Compound  Space group  Case  Functional  Calculated energy gap [eV]
CaGeNRh  No. 129  -  HISS  0.00
InNb2PdV2  No. 65  1 + 1 superlattice  GGA-PBEsol  0.00
As2SrZr  No. 194  -  GGA-PBEsol  0.00
Ag4Au2InSn  P3m1  2 + 2 superlattice  GGA-PBEsol  0.00
AuCaCuSn2  No. 13  2 + 2 superlattice  optPBE-vdW  0.00
GeSe4Sn  No. 82  1 + 1 superlattice  evGW@r2SCAN  2.90
Co2NiPdSi4  No. 1  2 + 2 superlattice  LAK  0.00
Ca2LaScCu2Se6  P-1  2 + 2 superlattice  LAK  0.87